{"compound": "HfN/HfO2 (2.4 nm)/SiO2 (0.5 nm) with 2 C and 1 N in the oxygen plane", "method": "PBEsol interface line-up with HSE06 oxide band edges", "effective work function [eV]": 4.38}
{"compound": "WC/HfO2 (2.2 nm)/SiO2 (0.5 nm) with 1 C and 2 N in the oxygen plane", "method": "PBEsol interface line-up with HSE06 oxide band edges", "effective work function [eV]": 4.40}
{"compound": "HKMG stack (TiC metal, 1.8 nm HfO2 high-k, 0.7 nm SiO2 IL) with 1 Al at the cap plane, 2 N at the O plane and 4 Al at the contact plane", "method": "PBEsol interface lineup with HSE06 oxide band edges", "effective work function [eV]": 4.52}